## orthorhombic tridymite (silica) (C222_1), (110) surface plane, 13.1 Å film
PBEsol results
CBM depth below vacuum: 4.75 eV
expt.: SiO2 (phase not stated): electron affinity 0.9 eV

## Ag2KAsO4 (I-42m), (100) surface plane, 11.8 Å film
r²SCAN results
CBM depth below vacuum: 4.47 eV

## AlBN2, slab cut parallel to the (11-20) plane, about 9 Å thick ({110} on the underlying cubic axes), with Sb for the outermost N
HSE06@PBE results
CBM depth below vacuum: 3.45 eV

## chromium sulfide bromide, atomically thin sheet
r²SCAN results
CBM depth below vacuum: 5.30 eV

## AlN, (11-20) film, about 8 Å thick
vdW-DF-cx results
CBM depth below vacuum: 2.99 eV

## antifluorite Rb2Se (Fm-3m), (111) surface, 18.4 Å film
r²SCAN+rVV10 results
CBM depth below vacuum: 1.06 eV

## chalcopyrite beryllium silicon nitride, (110) surface plane, 7.2 Å film
PBE results
CBM depth below vacuum: 3.74 eV

## Al2PAs (R3m), (11-20) surface, 9.9 Å film
PBE+D3 results
CBM depth below vacuum: 4.57 eV

## Cu3AgO2 (R-3m), (0001) surface plane, 6.2 Å film
LDA results
CBM depth below vacuum: 5.02 eV

## In2NAs (R3m), (11-20) surface plane, 7.7 Å film
WC results
CBM depth below vacuum: 4.38 eV

## wurtzite beryllium oxide (P6_3mc), (10-10) surface plane, 11.7 Å film
PW91 results
CBM depth below vacuum: 1.41 eV
expt.: BeO (P63mc): electron affinity 1.5 eV

## platinum(II) sulfide, slab cut parallel to the (101) plane, about 9 Å thick, with Se for the outermost S
SCAN results
CBM depth below vacuum: 4.96 eV